DFT (LDA) predicts that mercury-site thallium (site 3 of 3) in trigonal ordered Hg₀.₃₇₅Zn₀.₆₂₅S [P3m1] (1 in 9) (remark: doubtful: the moment doesn't fit the electron count, so bands are partly filled on this k-mesh) has a calculated HOMO-LUMO energy gap ΔE_HL of 0.000 eV.

DFT-PBEsol predicts that Sn substituting for Sb in CaMn2Sb2 [P-3m1] (1 in 12) has a calculated HOMO-LUMO energy gap ΔE_HL of 0.000 eV.

hybrid DFT (HSE06) predicts that neutral antisite tin on the selenium sublattice in stannite Cu₂HgSnSe₄ (32-atom cell) has a calculated HOMO-LUMO energy gap ΔE_HL of 0.000 eV.

DFT (LDA) gives antimony-site silicon (site 1 of 3) in orthorhombic In₄Ga₂P₃Sb₃ [Pmm2] (1 in 6) a calculated HOMO-LUMO energy gap ΔE_HL of 0.000 eV.

GFN1-xTB (tight binding) predicts that silicon-site boron in orthorhombic ordered Ge₀.₇₅Si₀.₂₅ [Pmn2₁] (1 in 8) has a calculated HOMO-LUMO energy gap ΔE_HL of 0.000 eV.

revTPSS predicts that rhombohedral PbSnSeTe [R3m] has a calculated HOMO-LUMO energy gap ΔE_HL of 0.133 eV.

MS2 gives 4H-Ge [P63/mmc] a calculated HOMO-LUMO energy gap ΔE_HL of 0.037 eV.

DFT-PBEsol predicts that germanium-site nitrogen (next to 3 Ge and 1 Si) in rhombohedral Ge₇Si₅ [R3] (7.14% N) has a calculated HOMO-LUMO energy gap ΔE_HL of 0.000 eV.

HSE06+D3(BJ) predicts that a neutral arsenic-site vacancy (site 2 of 2) in tetragonal ordered AlP₀.₅As₀.₅ [P4̄m2] (24-atom cell) has a calculated HOMO-LUMO energy gap ΔE_HL of 0.000 eV.

DFT-PBEsol gives trigonal indium aluminum antimonide In₂AlSb₃ [P3m1] a calculated HOMO-LUMO energy gap ΔE_HL of 0.120 eV.

DFT-PBE gives the neutral indium self-interstitial in zinc-blende InP (32-atom cell) a calculated HOMO-LUMO energy gap ΔE_HL of 0.000 eV.

RPBE+D3 gives the neutral strontium self-interstitial in EuGe2-type SrGe₂ (27-atom cell) a calculated HOMO-LUMO energy gap ΔE_HL of 0.000 eV.